Formula, Space group, System, Theory, Remark, Result
Ba5O4, I4/m, -, DFT-r2SCAN, -, volume 24 Å³/atom
Ag16PtUTa14O48, "R-3, #148", -, r²SCANh, -, volume 12 Å³/atom
LaPI, C2/m, -, vdW-DF3-opt2, -, density 4.95 g/cm³; energy above competing phases 74 meV/atom
GeSbSe, C2/m, -, r²SCAN+rVV10, -, density 5.33 g/cm³; energy above competing phases 65 meV/atom; cohesive energy 3.27 eV/atom
Rb8IrSi45 (rubidium iridium silicide), "P-4m2, #115", -, DFT-r2SCAN, -, magnetic moment 0.0 μB/atom
Gd3Si2O8Br, "Ima2, #46", -, DFT-r2SCAN, -, magnetic moment 0.0 μB/atom
SrSnTe2 (strontium tin telluride), "Pmn2_1, #31", "neutral missing strontium atom, in the strontium-rich limit", DFT-r2SCAN, -, formation energy 4.9 eV
TiTa3C4, Pm-3m, (100) surface, DFT-r2SCAN, "on the TiTaC2 side of (100), with the saddle 0.20 eV below the gas", barrier to splitting gaseous H2O in r2SCAN 0.00 eV